According to SCAN, Bi2S3 [No. 62] (cell parameters taken from Bi2Se3) has a mh* (harmonic average over directions) of 1.067 m_e.
At the PET-OMat-S (machine-learned potential) level, GeSb2Se2Te2 [No. 44] shows a volume of 31 Å³ per atom.
According to DFT (PBE), GaAl7N8 [P3m1] (at 3 GPa) has a relative change in volume ΔV/V0 of -1.510 %.
At the PBE+D3(BJ) level, TiSe2 [No. 164] (cell parameters taken from HfSe2) (remark: doubtful) shows a density of states within about 0.2 eV of the Fermi energy of 0.264 states/eV per atom.
At the DFT (PBEsol) level, InLiO [No. 123] ((001) biaxial strain, ε = +1%) shows a lattice parameter along the a axis of 3.011 Å, a lattice constant c of 4.450 Å, a D_calc of 5.670 g cm⁻³, a mean nearest-neighbor separation of 2.161 Å, a min. Li–1NN distance of 2.129 Å and a maximum first-shell bond length around lithium of 2.129 Å.
At the DFT (PBEsol) level, In2Ga3N5 [C2] (-1% uniaxial strain along [010]) (remark: doubtful) shows a uniaxial stress (tension positive) of -1.374 GPa.
At the DFT (PBE) level, Hf8O13 [R-3] (remark: doubtful) shows an electron effective mass of 0.72 m_e.
According to HSE06@PBE, Ta3NbO10 [Pm] has a calculated direct gap Eg,dir of 4.699 eV.
At the PW91 level, TiGe2O6 [No. 21] shows a volume of 18 Å³ per atom.
According to PET-OMat-S (machine-learned potential), AgCuAs2Te2 [No. 31] has an incompressibility of 47 GPa.
At the PET-OMat-S (machine-learned potential) level, WNb [Pm-3m] shows an incompressibility of 227 GPa.
At the r2SCAN+D3(BJ) level, Mo4SSe7 [P3m1] (-1% biaxial strain in the (0001) plane) shows a volume of 20 Å³ per atom.